HSE06@PBE gives Cd2HfSnO6 (R3, rhombohedral) a computed energy band gap of 2.97 eV. Experimentally, unstrained ZrRuSi (Fe2P type, P-62m) has a band gap of 0 eV (a metal, no gap). LDA predicts that ZrRuSi (P-62m, hexagonal) ((11-20)-plane biaxial strain: +3%) has a computed energy band gap of 0.00 eV.